Ti3Pd5 (P4/mmm) (+3% biaxial strain in the (001) plane) was studied in r2SCAN meta-GGA, where its out-of-plane strain normal to (001) equals -2.509 %.
Within DFT-LDA, PtCoO2 delafossite (strained +4.5% in shear between [1-100] and [11-20]) is found to have a DOS within ~0.2 eV of E_F of 0.204 states/eV per atom and a mean carrier speed at the Fermi energy of 5.426 10⁵ m/s.
tetragonal RbKCa2As2 (P4mm, No. 99) was studied in DFT (PBEsol), where its computed minimum vertical band gap equals 1.522 eV.
Within rMS-RPBEl, rhombohedral silver indium selenide (AgInSe2) (R-3m, No. 166) is found to have a computed VBM–CBM gap of 0.00 eV. When AgInSe2 (phase not stated) is measured, the band gap is 1.19 eV (direct, bulk).
tetragonal Y3Ru2In (P4/mmm, No. 123) was studied in GAM, where its DOS within ~0.2 eV of E_F equals 0.547 states/eV per atom.
tetragonal silica (SiO2) (I41/amd, No. 141) (in the GeO2 lattice) was studied in HSE06 hybrid DFT, where its computed VBM–CBM gap equals 5.64 eV. In experiments on unstrained SiO2 (amorphous, fused silica), the band gap is 9.0 eV (298 K).
Within DFT-LDA, MgC2 (P42/mnm) (+0.5% biaxial strain in the (001) plane) is found to have an average volume per atom of 12.2 Å³/atom.
Within SCAN, rhombohedral Pb3SnS4 (R-3m, No. 166) is found to have a computed VBM–CBM gap of 0.31 eV.